First-principles data

HSE06 hybrid DFT run on H occupying a lattice O site in a metal/oxide/metal stack of monoclinic HfO2(010) with Mo(110) contacts and a surplus of 5.6 O atoms per nm², mixed Hf/Mo site (2 Hf, 1 Mo), 1.8 Å from the electrode's outermost plane at interface 1, 9.4×10¹³ cm⁻² (remark: one site in one model; not checked against measurements) finished: formation energy with the electron reservoir at the electrode Fermi level and H2 and O2 molecules as the atomic reservoirs = 3.88 eV
r2SCAN+rVV10 on rescaled r2SCAN geometries run on OsAl (Pm-3m, cubic), migration of the nitrogen interstitial (remark: not checked against measurements) finished: Em (3D diffusion, without ZPE) = 1.94 eV, migration energy Em for three-dimensional diffusion including r2SCAN ZPE = 1.92 eV
ωB97M-V/SMD//B3LYP-D4 run on oxidative reaction between the HO2⁻ ion and the Si–H bond of Si(GeH3)(SiH3)2–H (model cluster for SiGe) in aqueous medium, 1 M etchant, +3 explicit H2O, multi-step oxidation (remark: this method missed its lab check; probably too high, as this functional overestimates saddles with a long O-O bond) finished: Gibbs free energy of TS2 (H–O bond formation, Si–H and O–O bond cleavage) relative to the separated reactants at 25 °C = 94.2 kJ/mol
r2SCAN meta-GGA run on polar orthorhombic (Pca21) Hf0.5Zr0.5O2 with Sc on 12.5% of the cation sites and compensating vacancies on 3.12% of the O sites, (111) film at +2% biaxial strain, one quasi-random Hf14Zr14Sc4O62 cell, single domain, axis 1 the long one and 3 along the polarization as counted from fluorite (remark: not checked against measurements; the polar phase is strongly distorted; functionals disagree widely) finished: d33,eff of a clamped film along the film normal = 4.97 pm/V
HISS run on wurtzite GaN, V_Ga-Sn_Ga complex, total magnetic moment 1 μB for q = -1 and 0 μB for q = -2 (remark: from an extrapolated curve; such barriers missed their lab check, and real ones can be far lower) finished: classical hole-capture energy barrier from the crossing of the configuration-coordinate curves, initial charge -2 = 1.12 eV
r2SCAN+rVV10//rev-vdW-DF2 run on step Si2H6* + F* → SiH3SiH2* + HF* on the Si-terminated (112) facet of the tetragonal phase of MoSi2 (remark: not checked against measurements) finished: surface reaction energy ΔE, each adsorbate in its own cell = 0.87 eV
r2SCAN+rVV10 run on one Mg atom on suspended single-layer 1H-WSe2 with one O substituting for Se on the upper side, in its adsorbed configuration, reached from the upper face finished: Bader charge on the Mg atom = 0.72 e, local magnetic moment on the Mg atom from Hirshfeld partitioning = 0.00 μ_B, total magnetization = 0 μ_B, shortest magnesium–oxygen distance = 2.03 Å
r2SCAN+rVV10 run on MoF6(ads) on clean Co(0001), intact molecule, surface coverage 1.19 nm^-2 (remark: at best metastable, as a reacted form is lower in r2SCAN+rVV10) finished: shortest adsorbate–surface F–Co distance = 2.01 Å, largest Mo-F bond length change upon adsorption = 0.163 Å
PBEsol on rescaled r2SCAN geometries run on additional N atom in a-Ta4N5, mean of the supercells, without zero-point correction (remark: not checked against measurements; an unconverged hop may be higher; exchange with the host's own atoms wasn't searched, and may be easier; for H in metallic glasses such barriers are mostly above the measured ones; a learned potential made the glass) finished: permeation activation energy (per atom, referenced to gas-phase N2) = 1.69 eV
ωB97X-D3(BJ) run on gaseous SrCp, name: (cyclopentadienyl)strontium finished: Sr–C interatomic distance (central atom to ligand) = 2.744 Å
GGA-PBEsol run on (21-32) TB in h.c.p. Hf (remark: not checked against measurements; may depend on the cell's size; the boundary is a wide layer) finished: work of separation, W_sep = 3.29 J/m²
HSE06 hybrid DFT run on H_i near the a-Al2O3/a-InGaZnO4 interface, d = 1.7 Å from interface 2 into a-InGaZnO4, bonding: 1 O (q = +1), 1 In (q = -1) (remark: one site in one model; one charge is only metastable; the glass itself may hold the carrier; this method missed its lab check) finished: (+1/-1) charge transition level above the a-InGaZnO4 VBM = 3.34 eV, energy from the +1/-1 transition level up to the amorphous InGaZnO4 CBM = -0.71 eV, (+1/-1) charge transition level above the a-Al2O3 VBM = 3.22 eV, energy from the +1/-1 transition level up to the amorphous Al2O3 CBM = 2.21 eV
transition-state theory on HSE06-D3(BJ)//r2SCAN+rVV10 with a ωB97M-V cluster correction run on Si(110), with one H on each top Si atom, etch step (*Si)(*SiH)2SiH + HBr(g) → (*Si)(*SiH)2SiBr + H2(g) (HBr replacing H), 1.25 nm² cell (remark: r2SCAN+rVV10 missed its lab check on barriers) finished: log10 of the forward rate per vacant site (s⁻¹) from the gas at a reactant partial pressure of 1 Torr and 25 °C = -18.3, log10 of the forward rate per vacant site (s⁻¹) from the gas at a reactant partial pressure of 1 Torr and 250 °C = -9.0, log10 of the forward rate per vacant site (s⁻¹) from the gas at a reactant partial pressure of 1 Torr and 600 °C = -3.9, log base 10 of the per-second reaction rate constant of the adsorbed species at 25 °C = -10.6
r2SCAN meta-GGA run on amorphous InGaZnO4 (a-InGaZnO4), In atom (bonded to 6 O at 2.08 to 2.45 Å), sample 3, generated by quenching, no defect introduced (remark: such values missed their lab check, which had only other elements; a learned potential made the glass) finished: C_Q(¹¹⁵In) = 236 MHz, electric field gradient asymmetry parameter = 0.35
rev-vdW-DF2//r2SCAN+rVV10 run on O-terminated TiN(111) with 1 ML O on the sites of the next N layer and H on 1/3 of the O atoms, reaction O-[C5H13O2Si]* + MoO2Cl2 → O-MoO2Cl* + [C5H13O2Si]Cl at a full inhibitor layer of trimethoxy(propyl)silane (bound by Si(nPr)(OMe)3 + H* → SiC5H13O2* + CH4O; 1.8 per nm²), 1.62 nm² supercell (remark: not checked against measurements; a surface atom is drawn up, over an unknown barrier; from a constrained structure, not a true saddle; other bonds change too) finished: transition-state level, with the zero of energy at the separated reactants = 0.43 eV
HISS run on missing O atom near the interface of Al2O3 on In0.5Ga0.5As(001) terminated by cations, 0.0 Å into the amorphous Al2O3 from interface 2, the lower cation-terminated (001) face of In0.5Ga0.5As against Al2O3, at a site bonded to 1 Al + 1 Ga + 1 In (remark: one site in one model; shallow levels aren't counted; a lower structure may be missing) finished: stable charge state q for EF anywhere in the In0.5Ga0.5As band gap = 2 e
r2SCAN ΔSCF on r2SCAN+rVV10 geometries run on bare Cu(100), C atom (bonded to 2 H, O and C) of intact adsorbed EtOH, coverage 0.99 per nm² finished: binding energy of the C 1s photoemission line (zero at the Fermi level, calibrated using one measured line) = 286.64 eV
r2SCAN meta-GGA run on Zn-Ti co-doped wurtzite GaN with 25% Zn and 25% Ti on the cation sites, cell relaxed to zero stress, single Ga24Zn12Ti12N48 SQS, all units switched together via the layered hexagonal phase (remark: not checked against measurements) finished: switching barrier Eb = 238.5 meV per formula unit, energy offset of the reversed-polarization state from the starting state, without dopant migration = 10.1 meV per formula unit, ½ΔP on switching, c-axis component = 126.9 μC/cm2
r2SCAN+rVV10 run on non-crystalline AlN, reaction Al-N + HF → Al-F + H-N of one molecule with one Al-N bond, a single bond of length 2.09 Å selected for low TS energy, target Al bound to 4 N, departing N bound to 4 Al at 107°, 107° and 130° from the bond (remark: this method missed its lab check on reaction energies; a learned potential made the glass; other bonds change too; the search is unsure in glasses with a metal; the molecule falls apart with no barrier) finished: ΔG of reaction at 25 °C, 1 bar per gas = -1.65 eV, ΔG of reaction at 400 °C, 1 bar per gas = -1.05 eV, ΔG of reaction at 900 °C, 1 bar per gas = -0.27 eV
ωB97M-V without VV10//ωB97X-D3(BJ) run on gaseous RhOF2, name: difluorooxorhodium finished: dipole moment = 1.77 D
HSE06 on r2SCAN geometries run on amorphous indium zinc oxide with an atomic In:Zn ratio of 1:2, In atom (neighbours O at 2.13, 2.13, 2.17, 2.20, 2.25 and 2.35 Å; nearest metal Zn at 3.11 Å; 5.24 Å from the defect) at an O vacancy holding one H (charge 0; as H on metal; the missing O was bonded to 3 Zn; nearest metals Zn at 1.6 Å, Zn at 1.7 Å, Zn at 2.8 Å, Zn at 3.1 Å and In at 3.2 Å) (remark: not checked against measurements; a learned potential made the glass; this method's Ga and In couplings were 30 to 70% too small in two measured radicals; the isotropic part lacks core polarization; this form is never the stable one in HSE06) finished: isotropic hyperfine constant A_iso of ¹¹⁵In = 24.2 MHz, weakest principal hyperfine coupling to the indium-115 nucleus = 23.5 MHz, principal ¹¹⁵In hyperfine coupling constant of intermediate magnitude = 23.5 MHz, largest-magnitude principal value of the ¹¹⁵In hyperfine tensor = 25.6 MHz
r2SCAN+rVV10 run on Ba-doped monoclinic HfO2 (P21/c) with Ba on 3.12% of cation sites and charge-compensating vacancies on 1.56% of O sites, polar-phase (001) in-plane lattice, ε∥ = +1%, this phase in its lowest-energy epitaxial orientation, single quasirandom Hf31BaO63 supercell finished: density = 9.996 g/cm^3, ω_eff of the polar phonons = 328 1/cm
DFT-LDA run on vacancy-compensated B-doped Pca2₁ HfO2, B on 12.5% of cation sites and vacancies on 3.12% of O sites, stress-free, one Hf28B4O62 SQS, most favourable unconstrained ferroelectric reversal path identified in a cell of 32 f.u. (remark: not checked against measurements; the saddle is unconfirmed) finished: switching barrier Eb = 49.1 meV per formula unit
GGA-PBEsol run on rutile cell of 8 TiO2 formula units with 1 Ti replaced with Mg and 1 O atom removed, most stable configuration found, (110)-oriented film, 0% in-plane biaxial strain, Cm symmetry, axes of the ideal rutile cell, a ≤ b, monodomain, fixed strain, 0 K (remark: the same calculation in r2SCAN+rVV10 missed its lab check; for one orientation of the dopants; the cell is polar, so this may be a frozen ferroelectric's response; undoped rutile TiO2 comes out much too soft) finished: relative permittivity normal to the film between −1 and +1 MV/cm = 81.9, through-thickness polarization induced by a 1 MV/cm field (polarity with the weaker response) = 5.73 μC/cm2, energy density ∫E dP on charging to 1 MV/cm in the stiffer of the two out-of-plane directions = 2.73 J/cm³